Simulation summary

Compound	Symmetry	Theory	Result
C8H7NO3	Pc	r2SCAN+rVV10	principal component of the electric field gradient at the nitrogen site -5.91 ×10²¹ V/m²; EFG asymmetry parameter η at the N site 0.46; absolute value of eQV_zz/h at the nitrogen nucleus 2.92 MHz; highest pure quadrupole resonance frequency of nitrogen 2.52 MHz
trigonal SrBa$_3$Sb$_2$O$_9$	P$\bar{3}$m1, #164	r2SCAN	average Bader charge of Ba 1.60 e; average Bader charge of Sr 1.58 e; average Bader charge of Sb 3.00 e; average Bader charge of O -1.38 e
tetragonal In$_5$IrCa	P4/mmm, #123	r2SCAN	L* (CIELAB colour) 83; color coordinate a* -1; b* value 1; metric chroma C*$_{ab}$ 1
ScPt2Ge	Cmcm	r2SCAN	Im ε$_{inter}$ at ħω = 3 eV 16; Im ε$_{inter}$ at ħω = 5 eV 9.9